Simulation summary

| formula | symmetry | functional | G-modulus [GPa] | elastic modulus (E) [GPa] |
|---|---|---|---|---|
| Mo₁₅Se₁₉ | R-3c | r²SCAN | 17 | 45 |
| NiHf₃Ge₃ | C2/m | GGA-PBEsol | 80 | 205 |
| Na2ZnCl4 | Pnma | r2SCAN+rVV10 | 9 | 24 |
| Co₂MgDy₂ | Immm | r²SCAN | 29 | 77 |
| CaLa4N4 | I4/m | GGA-PBEsol | 50 | 125 |
| Ru₃CoCa₂B₄ | P-4m2 | r²SCAN | 49 | 126 |
| chalcocyanite (copper(II) sulfate) | - | r²SCAN | 36 | 93 |
| HfS₃ (hafnium trisulfide) | P2₁/m | r2SCAN+D4 | 26 | 64 |
| scheelite-type lutetium arsenate | - | r²SCAN | 84 | 216 |
| NbHfC | P4/nmm | r²SCAN | 96 | 247 |
| Hg₂Ti₄N | Fd-3m | GGA-PBEsol | 53 | 142 |
| Sn₂Cu₁₇ | R-3m | r²SCAN | 30 | 83 |
| PbZr₂N | P6₃/mmc | r2SCAN+rVV10 | 66 | 171 |
| In₂BiSe₄I | Pnma | r2SCAN+rVV10 | 14 | 35 |
| AlCoFe₂ | F-43m | r²SCAN | 63 | 168 |
| Al₄MgSc₅ | P4/mmm | r²SCAN | 44 | 110 |
| BiBr₂F | Immm | r2SCAN+D4 | 13 | 32 |
| PdAg₂F₄ | I4/mmm | r²SCAN | 7 | 20 |
| TaMoC | C2/m | DFT-LDA | 157 | 398 |
| GaCa₃N₃ | P2₁/c | r²SCAN | 48 | 124 |
| Zr5Ge3 | P63/mcm | r²SCAN | 80 | 200 |
| MnNb₃₆Si₂₃ | Pmm2 | GGA-PBEsol | 121 | 303 |
| Heusler SnMnNi₂ | Fm-3m | r²SCAN | 47 | 128 |
| Sn₁₆Zn₁₅BSb₃₂ | P-4 | GGA-PBEsol | 22 | 57 |